Task: estimate the HSE06 result for monoclinic Ag2WTe4O12 [C2/c].
Answer: calculated VBM–CBM gap 3.87 eV

Task: estimate the r2SCAN+U+rVV10 result for cubic Fr2NaMoI6 [Fm-3m].
Answer: principal component of the electric field gradient at the francium site 0.013 ×10²¹ V/m², asymmetry parameter of the electric field gradient at Fr 0.00, principal component of the electric field gradient at the sodium site 0.00 ×10²¹ V/m², principal component of the electric field gradient at the molybdenum site -0.01 ×10²¹ V/m², asymmetry parameter of the electric field gradient at Mo 0.00 and absolute value of the nuclear quadrupole coupling constant of molybdenum 0.0056 MHz

Task: estimate the r2SCAN+rVV10 result for monoclinic C18H38N4O7 [C2].
Answer: stiffness matrix element C46 -3.1 GPa

Task: estimate the r²SCAN result for trigonal Ca3Ga3NbSi2O14 [P321].
Answer: energy separation between the two highest valence bands 0.00 eV